With r²SCAN, we obtain for tetragonal AuCsCu4P2Pd (P4/mmm) a formation energy from the elements of -0.29 eV/atom.
With r²SCAN+rVV10, we obtain for rhombohedral cadmium palladium telluride CdPd2Te6 (R-3) a formation energy from the elements of -0.29 eV/atom.
With r²SCAN+rVV10, we obtain for orthorhombic B2C4CsN (Amm2) a formation energy from the elements of -0.49 eV/atom.
Calculations on hexagonal C2GeNb3 (P6_3/mmc) with r²SCAN yield a formation energy from the elements of -0.59 eV/atom.
With r²SCAN, we obtain for monoclinic aluminum molybdenum oxide AlMoO4 (C2/m) a formation energy from the elements of -2.61 eV/atom.
With r²SCAN, we obtain for orthorhombic BeGeN2 (Pbam) a formation energy from the elements of -0.76 eV/atom.
With r²SCAN+rVV10, we obtain for trigonal As2O7Zn2 (P-3) a formation energy from the elements of -1.37 eV/atom.
With r²SCAN+U, we obtain for inverse spinel Al2NiO4 (Imma) a formation energy from the elements of -2.77 eV/atom. Measurements on Al2NiO4 (Fd-3m) find a formation enthalpy of -459.25 kcal/mol, or -2.845 eV/atom (298 K).
Calculations on CaAgAsO4 (Cmcm) with r²SCAN yield a formation energy from the elements of -1.84 eV/atom.
Calculations on trigonal AsLa7O48Sb8Ti8 (P3) with HSE06 yield a formation energy from the elements of -2.59 eV/atom.
With r²SCAN, we obtain for NaGdBr4 (P2/c) a formation energy from the elements of -2.01 eV/atom.
Calculations on monoclinic lithium nickel oxide Li2Ni23O24 (P2/m) with r²SCAN+U yield a formation energy from the elements of -1.25 eV/atom.
Calculations on rhombohedral lead thorium oxide Pb2ThO4 (R-3m) with r²SCAN+U yield a formation energy from the elements of -2.52 eV/atom.
With r²SCAN+U+rVV10, we obtain for tetragonal cobalt oxide Co2O3 (I-4m2) a formation energy from the elements of -0.89 eV/atom.
With r²SCAN, we obtain for GdBiZr6O16 (I-4m2) a formation energy from the elements of -3.31 eV/atom.
With HSE06, we obtain for NiCu11Ge3Sb (P21/m) a formation energy from the elements of -0.04 eV/atom.